SiCl2 adsorbed on α-cristobalite SiO2(101) with 4.9 single silanols per nm², coverage 0.61 per nm², intact by r2SCAN+rVV10 (remark: this method missed its lab check; at best metastable, as a reacted form is lower in r2SCAN+rVV10) → E_slab+ads − E_slab − E_ads,free -0.87 eV